mBEEF run on Al7InP2As6 in R3m, rhombohedral, neutral Al vacancy (site 1 of 7), 48-atom supercell, elemental reference states (remark: doubtful: it includes the strain energy of another functional's geometry) finished: formation energy = 4.96 eV
r2SCAN run on Ga6InAs7 in R3, rhombohedral, neutral Ga vacancy (site 2 of 2), 28-atom supercell, elemental reference states (remark: doubtful) finished: formation energy = 3.83 eV